Simulation summary

r²SCAN+rVV10 predicts that an isolated slab with 6 metal-atom layers built from bulk ferroelectric Pca21 Hf0.5Zr0.5O2 in the (100) orientation (polarization on c, alternating Hf and Zr layers, (1×2) cell, bare surfaces, 1 Zn-for-Hf substitution and 1 O vacancy per 51 Å² cell, dopants in the middle layers) (remark: not checked against measurements; the doped film is only metastable; includes a rearrangement of a face) has a solution energy, taking up wurtzite ZnO and giving off monoclinic HfO2 of 1.605 eV per Zn.